{"formula": "diamond (C)", "case": "Mo at a substitutional site (MoC), charge +1, spin 1/2, about C2v symmetry, nucleus: C with 3 C at 1.50 to 1.54 Å and 1 Mo at 1.86 Å, 1.86 Å from the atom with the most spin, mean of 2 alike", "xc": "HSE06", "isotropic ¹³C hyperfine coupling a [MHz]": -13.6, "axial ¹³C hyperfine coupling b (A∥ = a + 2b) [MHz]": -0.97, "net spin on the atom (in its Voronoi cell) [electrons]": 0.013, "net s spin on the atom (in its PAW sphere) [electrons]": -0.002, "net p spin on the atom (in its PAW sphere) [electrons]": -0.013}
{"formula": "cubic CaF₂", "case": "interstitial F next to a substitutional Y impurity at the Ca site (Fᵢ–Y(Ca)), most stable geometry for each charge state", "xc": "r2SCAN", "remark": "not checked against measurements", "transition level above valence band (+1/0) [eV]": 0.41, "pressure coefficient of the transition level's height above the valence band (+1/0) [meV/GPa]": -15, "pressure coefficient of the transition level's depth below the conduction band (+1/0) [meV/GPa]": 82}
{"formula": "monoclinic ZrO2", "sg": "P21/c", "case": "F on O's site next to F on O's site, charge +1, spin 1/2, on the O site with 3 Zr at a mean 2.09 Å and the O site with 3 Zr at a mean 2.09 Å, about C1 symmetry, nucleus: Zr with 7 O at 2.07 to 2.30 Å, 3.33 Å from the atom with the most spin", "xc": "DD-PBE0 on HSE06 geometries", "remark": "not checked against measurements", "quadrupole coupling eQVzz/h of ⁹¹Zr [MHz]": -21.4}
{"formula": "bare wurtzite-type ZnO(101̄0)", "case": "band of the Mo-O stretch of O bonded to Mo (one mode per cell) at the reacting site after the step MoO2Cl2 → MoO2Cl* + Cl*, supercell cross-section 1.3 nm²", "xc": "PBEsol", "remark": "not checked against measurements; the product may have lower forms", "infrared intensity (per cell, field normal to the surface) [km/mol]": 51}
{"formula": "Ti-doped zinc-blende ZnO (4.17% of cation sites) with 4.17% compensating cation vacancies", "case": "zero external stress, random alloy modelled by one Zn₄₄Ti₂O₄₈ SQS", "xc": "PBEsol", "remark": "not checked against measurements", "energy relative to the wurtzite phase [meV per formula unit]": 15.5}
{"formula": "a regular Si-O bond near the interface of SiO2 on GaN(1-100)", "case": "1.3 Å into the amorphous SiO2 from interface 1, total charge 0, reaction: Si-O + H2O → Si-OH + H-O", "xc": "HSE06", "remark": "one path at one site in one model; the bonds that change differ from those named; may include a change elsewhere in the stack; not checked against measurements", "forward barrier [eV]": 2.14, "reverse barrier [eV]": 2.47, "reaction energy (final less initial state) [eV]": -0.33}
{"formula": "rutile MgF₂", "case": "substitutional Ir impurity at the Mg site (IrMg), Δμ_i = 0 for all elements, relative to the elemental phases", "xc": "rev-vdW-DF2 with HSE06 band edges", "remark": "not checked against measurements", "formation energy with Fermi level in mid gap [eV]": 9.13, "most stable charge with Fermi level in mid gap [e]": 1}
{"formula": "bare monoclinic HfO2(-111)", "case": "ordered monolayer of the phosphonic acid C6H2F5O3P (R-PO(OH)2 → RPO3H* + H*, R = pentafluorophenyl, H* on a surface anion), 3.44 molecules per nm², 3 per cell", "xc": "rev-vdW-DF2", "remark": "this kind of calculation missed its lab check", "monolayer thickness (from the uncoated surface's top atom to the molecules', not counting H) [Å]": 7.1}
{"formula": "w-AlN", "case": "vacancy on the Al sublattice next to a substitutional S impurity at the N site (VAl–SN), charge -1, spin 1/2, about C1 symmetry, nucleus: Al with 4 N at 1.87 to 1.89 Å, 1.89 Å from the atom with the most spin", "xc": "DD-PBE0 on HSE06 geometries", "quadrupole coupling eQVzz/h of ²⁷Al [MHz]": 4.56, "net spin on the atom (in its Voronoi cell) [electrons]": 0.003}
{"formula": "amorphous Ga-Zn-O with Ga:Zn = 1:2", "case": "Zn atom (bonded to 4 O at 1.94 to 2.02 Å), pristine, quenched model 4", "xc": "LAK on r2SCAN geometries", "remark": "such values missed their lab check; a learned potential made the glass; the sign means little, as η is near 1", "quadrupole coupling C_Q of ⁶⁷Zn [MHz]": 15.7}
{"formula": "Sr₄Ti₃O₁₀ (Ruddlesden-Popper)", "case": "(001) film clamped to the lattice of LaNiO3, space group Cmce, the ideal Ruddlesden-Popper cell's axes a ≤ b", "xc": "PBEsol", "remark": "the same calculation in PBEsol on the r2SCAN+rVV10 structure missed its lab check; the Ruddlesden-Popper cell can't hold tilts that may lower it", "optical permittivity along a": 5.81, "optical permittivity along b": 5.81, "optical permittivity along c": 5.45}
{"formula": "hydroxylated (111) surface of bixbyite Y₂O₃ with 3.1 bridging OH groups per nm², following adsorption of 4.1 HCl per nm²", "case": "removal of one surface atom as H2O(g), 1.94 nm^2 surface supercell", "xc": "rev-vdW-DF2//r2SCAN+rVV10", "remark": "not checked against measurements; a rebuilt layer, which a real surface needn't reach; an upper bound", "removal energy (at the easiest site found, with any ligands taken from the surface) [eV]": 0.59}
{"formula": "Ga1 In1 O4 Zn1", "sg": "R3m", "case": "substitutional Be impurity at the Ga site (BeGa), modeled as ordered, q = -1 defects at 1E20/cm³, no phonon scattering by electrons or holes", "xc": "PBEsol (partly with r2SCAN force constants) + T-matrix and Boltzmann transport", "remark": "the same calculation in r2SCAN missed its lab check on dopants that give free carriers; the real, disordered material conducts heat much less well", "mean phonon-defect scattering rate from the mass change alone (1.5 THz) [ns⁻¹]": 0.39}
{"formula": "reaction Ru(CH3)Cp(CO)2* + O* → Ru(cyclo[CCHCHCHCH])(CH3)(CO)2* + OH* on Ru(0001) precovered with 10.1 O per nm²", "case": "cell cross-section 1.59 nm^2", "xc": "harmonic transition-state theory on optB88-vdW//rev-vdW-DF2", "remark": "the same calculation in rev-vdW-DF2 missed its lab check on clean surfaces' barriers; may be too fast, as any rise to the separated fragments isn't counted", "log10 of the forward rate constant in s⁻¹ (200 °C, per site at unit coverages)": 3.8, "log10 of the forward rate constant in s⁻¹ (300 °C, per site at unit coverages)": 5.8, "log10 of the forward rate constant in s⁻¹ (400 °C, per site at unit coverages)": 7.2}
{"formula": "polar orthorhombic ZrO₂ (space group 29) with a cation-site Ce fraction of 12.5%", "case": "(111)-oriented film at 0% epitaxial strain, biaxial, one Zr₂₈Ce₄O₆₄ special quasirandom structure, uniform switching through the t-phase", "xc": "LDA", "remark": "the same calculation in r2SCAN+rVV10 missed its lab check; real films switch at far lower fields", "intrinsic coercive field from the path's steepest slope (forward) [MV/cm]": 7.5, "intrinsic coercive field from the path's steepest slope (backward) [MV/cm]": 7.2}
{"formula": "SiH₂Cl₂(ads) → SiH₂Cl(ads) + Cl(ads) on Si-terminated CoSi₂(111) at an Cl precoverage of 9.0 nm⁻²", "case": "cell cross-section 1.12 nm^2", "xc": "harmonic transition-state theory on r2SCAN+rVV10//rev-vdW-DF2", "remark": "the same calculation in rev-vdW-DF2 missed its lab check on clean surfaces' barriers; the surface itself rearranges; the barrier may be too high, as the path starts above the reactants' lowest state; may include a further rebuilding of the surface", "log10 of the forward rate constant in s⁻¹ (200 °C)": -24.6, "log10 of the forward rate constant in s⁻¹ (300 °C)": -18.5, "log10 of the forward rate constant in s⁻¹ (400 °C)": -14.2}